{"compound": "Ga3B2P3Sb2", "space_group": "No. 160", "method": "PBEsol", "density of states within about 0.4 eV of the Fermi energy [states/eV per atom]": 0.145}
{"compound": "LaCuAlSi2", "space_group": "I-4m2", "system": "neutral Al vacancy, 25-atom cell", "method": "LDA", "density of states within about 0.4 eV of the Fermi energy [states/eV per atom]": 0.412}
{"compound": "La6Rh2CoPt", "space_group": "No. 146", "method": "r²SCAN", "density of states within about 0.4 eV of the Fermi energy [states/eV per atom]": 0.696}
{"compound": "Ti2CoCu3Al2", "space_group": "No. 6", "system": "neutral antisite Ti on the Al sublattice (5-fold site), 32-atom cell", "method": "PBEsol", "density of states within about 0.4 eV of the Fermi energy [states/eV per atom]": 0.725}
{"compound": "Ag2Cu7Al3", "space_group": "Imm2", "system": "neutral Ag-on-Al antisite (next to 2 Ag and 10 Cu), 36-atom cell", "method": "HSE06", "density of states within about 0.4 eV of the Fermi energy [states/eV per atom]": 0.237}
{"compound": "Hf2CSn", "space_group": "No. 166", "system": "Y replacing Hf, 1 in 14", "method": "MS1", "density of states within about 0.4 eV of the Fermi energy [states/eV per atom]": 0.410}
{"compound": "RuPtNi2", "space_group": "No. 123", "method": "HSE06", "density of states within about 0.4 eV of the Fermi energy [states/eV per atom]": 0.637}
{"compound": "MgZr4Se8", "space_group": "No. 12", "system": "I replacing Se (site 1 of 3), 1 in 16", "method": "r²SCAN", "density of states within about 0.4 eV of the Fermi energy [states/eV per atom]": 0.397}
{"compound": "TiNb2Al2", "space_group": "No. 127", "system": "neutral interstitial H atom, 30-atom cell", "method": "PBEsol", "density of states within about 0.4 eV of the Fermi energy [states/eV per atom]": 0.688}
{"compound": "YTaN2", "space_group": "P63/mmc", "method": "HSE06", "density of states within about 0.4 eV of the Fermi energy [states/eV per atom]": 0.025}
{"compound": "MgAuCu2", "space_group": "No. 139", "method": "r²SCAN", "density of states within about 0.4 eV of the Fermi energy [states/eV per atom]": 0.284}
{"compound": "Hf2V3Co", "space_group": "R-3m", "system": "neutral N interstitial, 24-atom cell", "method": "HSE03", "density of states within about 0.4 eV of the Fermi energy [states/eV per atom]": 0.685}
{"compound": "YCu6Ge2", "space_group": "No. 123", "system": "neutral vacancy on the Y sublattice, 36-atom cell", "method": "TASK", "density of states within about 0.4 eV of the Fermi energy [states/eV per atom]": 0.286}
{"compound": "MgW4Ir5", "space_group": "No. 123", "system": "Ta replacing W (site 1 of 2), 1 in 16", "method": "BEEF-vdW", "remark": "doubtful", "density of states within about 0.4 eV of the Fermi energy [states/eV per atom]": 0.597}
{"compound": "Sc5Co2Ag", "space_group": "Fmmm", "system": "Cd substituting for Ag, 1 in 4", "method": "r²SCAN", "density of states within about 0.4 eV of the Fermi energy [states/eV per atom]": 0.951}
{"compound": "Ta4Nb3C7", "space_group": "No. 166", "method": "vdW-DF", "density of states within about 0.4 eV of the Fermi energy [states/eV per atom]": 0.346}